{"formula": "orthorhombic ScZr2Bi", "sg": "Cmcm, no. 63", "xc": "r2SCAN meta-GGA", "magnetization M [Bohr magnetons per atom]": 0.00}